Computed values

r²SCAN+rVV10 run on fluorinated bixbyite In2O3(111) with a bridging fluorine density of 3.4 × 10¹⁴ cm⁻², surface In atom (bonded to 3 O and 3 F; 1.5 Å below the surface's top heavy atom) finished: internuclear distance of the indium-oxygen bond = 2.11 Å, shortest In–F bond = 2.21 Å, longest In-F bond distance = 2.22 Å
HSE06 ΔSCF on r²SCAN+rVV10 geometries run on clean β-Ga2O3(010) slab, O atom (in ClMoO2; bonded to Mo, and to Ga of the surface) of the adsorbed product of the step MoO2Cl2 → MoO2Cl* + Cl*, adsorption density 0.73 nm⁻² (remark: its lab check passed, but had no case like this; the surface is metastable, as it has a lower form; the product may have lower forms) finished: BE(O 1s) relative to E_vac of the surface prior to adsorption (single-line experimental calibration) = 537.02 eV, EB(O 1s) − EB(substrate O 1s) = 0.73 eV
ωB97M-V//r²SCAN+rVV10 run on O3 on free-standing monolayer MoS2 with 1/16 of the top-layer S atoms removed, not dissociated, surface concentration 0.72E14 cm-2 (remark: not checked against measurements; at best metastable, as a reacted form is lower in r2SCAN+rVV10) finished: binding energy to the surface (negative if bound) = -2.66 eV
RPBE//r²SCAN+rVV10 run on GaN(0001)-(2×2)-Ga_ad, clean surface, neutral B atom on Ga's site, cell cross-section 1.05 nm² parallel to the surface (remark: r2SCAN+rVV10 missed its lab check) finished: segregation energy from the fifth atomic layer to an adatom's place (negative if favourable) = 1.46 eV, segregation energy from the fifth atomic layer to the top atomic layer (a site that bears an adatom) (negative if favourable) = -0.68 eV, segregation energy from the fifth atomic layer to the top atomic layer (a threefold site) (negative if favourable) = -0.94 eV, energy of segregation to atomic layer 3 from atomic layer 5 (negative values favor segregation) = -0.14 eV
HSE06-D3(BJ)//r²SCAN+rVV10 run on hydroxylated monoclinic ZrO2(-111), with 4.5 bridging OH per nm², reaction [C6H5N]H* + Ru(EtCp)2 → [C6H5N]Ru(EtCp)* + EtCpH (Ru(EtCp)2 = bis(ethylcyclopentadienyl)ruthenium) at a full inhibitor layer of aniline (bound by aniline + OH* → C6H6N* + H2O; 2.3 per nm²), less one molecule per cell,, 1.33 nm² cell (remark: not checked against measurements) finished: ETS − E(separated reactants) = 1.88 eV, activation barrier relative to the adsorbed state = 3.33 eV, reaction energy to the adsorbed products, relative to the separated reactants = 1.36 eV, reaction energy from the separated reactants to the separated products = 0.90 eV
RPBE ΔSCF on r²SCAN+rVV10 geometries run on TiN(111) with a complete O monolayer at the would-be N positions and 1/3 ML of H bound to O, surface Ti atom (bonded to 3 O, and to O and N of the adsorbate; 0.8 Å above the adsorbate-free surface's top heavy atom) beside intact adsorbed NO, adsorption density 1.08 nm⁻² (remark: its lab check passed, but had no case like this; an idealized termination; a bond of the surface opens) finished: EB(Ti 2p3/2) − EB(substrate Ti 2p3/2) = 1.17 eV
CCSD(T)//ωB97X-D3(BJ) run on the gas-phase abstraction SiCl4 + SiH3 → SiCl3 + SiH3Cl (remark: the same calculation in ωB97M-V missed its lab check on activation energies) finished: Δ‡H at 298 K (doublet PES, referenced to separated reactants) = 78.8 kJ mol⁻¹
HSE06 on r²SCAN geometries (VASP) run on AlSb [F-43m], Zn substituting for Al at an intrinsic stacking fault (ISF) on (111), defect charge of -1 (remark: not checked against measurements; uncertain by about 0.005 eV from the potential step across the fault) finished: dopant segregation energy at the site closest to the fault plane, taken from the side of the polar fault with the lower dopant energy, negative values meaning segregation is favored = 0.010 eV, dopant segregation energy at the most favorable site near the fault, taken from the side of the polar fault with the lower dopant energy, negative values meaning segregation is favored = 0.003 eV